At the RPBE//r²SCAN+rVV10 level, the reaction N-Zr(NH2)(NMe2)2* + NH3 → N-Zr(NH2)2(NMe2)* + HNMe2 (co-reactant's ligand exchange; following N-H* + Zr(NMe2)4 → N-Zr(NMe2)3* + HNMe2 and then N-Zr(NMe2)3* + NH3 → N-Zr(NH2)(NMe2)2* + HNMe2; the grafted Zr is bonded to one NH and one NH2 of the surface) on β-Si3N4(0001) functionalized with 6.0 NH2 and 6.0 NH per square nanometer (1.50 nm² surface cell) (remark: not checked against measurements) shows a reaction energy with reactants and products at infinite separation of -0.24 eV, a reaction energy from separated reactants to separated products at the most favorable site found of -0.10 eV, a net energy change for adsorption plus surface reaction, starting from separated reactants and excluding product desorption of 0.02 eV and a desorption energy of the gas-phase product of -0.26 eV.
At the optB88-vdW//rev-vdW-DF2 level, CH3OH(ad) → CH3O(ad) + H(ad) on Cp/Ru(0001) (Cp precoverage 1.9 × 10¹⁴ cm⁻²) (1.59 nm² surface supercell) (remark: not checked against measurements) shows a reaction energy at infinite separation of the adsorbed species of -0.67 eV.
At the rev-vdW-DF2 level, the Langmuir–Hinshelwood step acac(a) + H2O(a) → Hacac(a) + OH(a) over Cu(111) (Hacac: acetylacetone (enol), acac: acetylacetonate) (remark: not checked against measurements) shows a reaction energy at infinite separation of the adsorbed species of -0.08 eV.
According to RPBE//rev-vdW-DF2, the reaction Ni(CH3C(O)CHC(CH2)O)* → Ni* + CH3C(O)CHC(CH2)O* on Ni/Si-terminated NiSi(010) (axes b < a < c) (remark: this method puts whole depositions too far uphill) has a reaction energy at infinite separation of the adsorbed species of -0.81 eV.
At the RPBE//rev-vdW-DF2 level, the elementary step Si(CH3)(OC(CH3)(CHC(CH3)(O)))* → SiOC(CH3)(CHC(CH3)(O))* + CH3* over Pt(111) (remark: not checked against measurements) shows a reaction energy at infinite separation of the adsorbed species of 0.72 eV.
According to r²SCAN+rVV10//rev-vdW-DF2, the reaction SiBr3Cl* → SiBr3* + Cl* on Sc/Si-terminated ScSi(010) (axes c < a < b) (remark: not checked against measurements) has a reaction energy at infinite separation of the adsorbed species of -1.40 eV.
At the HSE06-D3(BJ)//r²SCAN+rVV10 with a ωB97M-V cluster correction level, the etch step (*Ge)GeF3 + HF(g) → *GeH + GeF4(g) (HF breaking the last Ge-Ge back bond; once the site has reacted with 2 F2) on Ge(110), with one F on each top Ge atom (1.36 nm² cell) (remark: not checked against measurements; may include the relief of strain in an etched pit; other bonds change too) shows a ΔE_rxn with reactants and products at infinite separation of -0.26 eV, an energy of reaction from infinitely separated reactants to surface-bound products prior to desorption of -0.61 eV and a desorption energy of the gas-phase product of 0.35 eV.
At the RPBE//rev-vdW-DF2 level, the Si2H6* → 2 SiH3* step on MoSi2(112) (tetragonal, Si-terminated) at an I precoverage of 5.6 atoms per nm² (1.24 nm² surface supercell) (remark: not checked against measurements; the surface itself rearranges; the search may have missed a lower arrangement of the layer) shows a reaction energy at infinite separation of the adsorbed species of 1.21 eV.
According to RPBE//rev-vdW-DF2, the surface step N2H4* + F* → NH2NH* + HF* on an Mo(321) slab carrying 10.8 preadsorbed F atoms per nm² (1.11 nm² surface supercell) (remark: not checked against measurements; the layer rearranges into a higher form than its reference, and a lower one may exist) has a reaction energy at infinite separation of the adsorbed species of 0.23 eV.
At the HSE06-D3(BJ)//r²SCAN+rVV10 level, the reaction PHC(CH3)3* → PH* + H* + CH2C(CH3)2(g) (β-hydride elimination; the group's β H atom goes to a surface As atom that is bonded to its site) at two bonded surface atoms (Al-PHC(CH3)3 and As-H) on otherwise clean AlAs(110) (1.36 nm² cell) (remark: not checked against measurements; its electronic state is in doubt) shows a pre-desorption reaction energy (to adsorbed products) of 2.36 eV and a desorption energy of the gaseous product of 0.65 eV.
At the r²SCAN+rVV10//rev-vdW-DF2 level, the reaction Co(iPr-amd)2* → Co(iPr-amd)* + iPr-amd* on Co/Si-terminated CoSi2(110) (iPr-amd: N,N'-diisopropylacetamidinate) (remark: this method puts whole depositions too far uphill; may be bound too weakly, as this method favours another spin) shows a reaction energy at infinite separation of the adsorbed species of -3.31 eV.
At the RPBE//rev-vdW-DF2 level, loss of one H atom from adsorbed CH3CH2CH3 to the surface, forming CH3CHCH3* and H*, on Al-terminated Ni2Al3(10-11) (remark: not checked against measurements) shows a reaction energy at infinite separation of the adsorbed species of -0.14 eV.
According to r²SCAN+rVV10//rev-vdW-DF2, loss of one Cl atom from adsorbed AlClI2 to the surface, forming AlI2* and Cl*, on Al-terminated NiAl(100) (remark: this method puts whole depositions too far uphill; an adsorbate has partly split) has a reaction energy at infinite separation of the adsorbed species of -0.03 eV.
At the rev-vdW-DF2 level, the reaction Al(CH3)3Cl* → Al(CH3)3* + Cl* on Al-terminated D023-ZrAl3(110) (remark: this method puts whole depositions too far uphill) shows a reaction energy at infinite separation of the adsorbed species of -0.70 eV.
At the ωB97M-V//r²SCAN+rVV10 level, the ligand transfer F* + SiHCl(CH3)2 → Cl* + SiHF(CH3)2, which hands Cl to a top Ga atom (originally bonded to 3 F and 2 O) on fluorinated β-Ga2O3(010) with 11.6×10¹⁴ F/cm² (surface unit cell of 1.37 nm²) (remark: not checked against measurements; the ligand ends on another atom; the surface is metastable, as it has a lower form) shows a ΔE_reaction, most strongly bound state found to noninteracting products of 1.18 eV.
At the optB88-vdW//rev-vdW-DF2 level, the reaction (Cp)* → cyclo[CCHCHCHCH]* + H* on Si-terminated MnP-type RhSi(011) (axes b < a < c) precovered with 12.6 Si per nm² (1.58 nm² surface supercell) (remark: not checked against measurements; the surface itself rearranges; the search may have missed a lower arrangement of the layer) shows a reaction energy at infinite separation of the adsorbed species of -0.20 eV.